K3TlAt4 (P63/mmc), (21-30) surface
functional: r²SCAN+rVV10
ionisation energy: 5.25 eV

cubic ZnAl2Se4 (Fd-3m, No. 227)
functional: DFT (r2SCAN)
mass density: 4.86 g/cc
energy relative to the most stable decomposition products: 42 meV per atom
E_coh per atom: 3.63 eV per atom
experiment: density = 4.84 g/cm³ (spinel, metastable high-pressure phase, X-ray density)

orthorhombic Cs2RbNbSe4 (P212121, No. 19)
functional: HSEsol
calculated direct band gap: 2.89 eV
calculated band gap including spin-orbit coupling: 2.86 eV
mass density: 4.24 g/cc
energy relative to the most stable decomposition products: 0 meV per atom

hexagonal Co2TiIn(10-13) (P63/mmc, No. 194)
functional: DFT (r2SCAN)
specific surface energy: 1.73 J m⁻²

orthorhombic BaPdSc2O6 (Cmcm, No. 63)
functional: r²SCAN+rVV10
mass density: 5.02 g/cc
energy relative to the most stable decomposition products: 74 meV per atom
E_coh per atom: 5.96 eV per atom

hexagonal MnBe4Al (P-6m2, No. 187)
functional: DFT (r2SCAN)
highest magnetic moment on any atom: 2.51 Bohr magnetons
magnetization: 0.00 T
unsigned degree of spin polarisation at E_F: 0.00 %
E(lowest non-FM order) − E(FM): -43 meV per magnetic atom

monoclinic TiRu3B2 (Pm, No. 6)
functional: DFT (r2SCAN)
ΔE_f: -0.56 eV per atom

tetragonal OsV2O6 (P-421m, No. 113), double counting: fixed, bands: r2scan, kelvin: 600
functional: r²SCAN+DMFT at 600 K with a fixed double counting, paramagnetic
band gap of the paramagnetic state from DMFT: 0.0 eV
largest long-lived local moment along one axis in paramagnetic DMFT: 1.23 Bohr magnetons
maximum DMFT instantaneous local moment √⟨m_z²⟩: 1.81 Bohr magnetons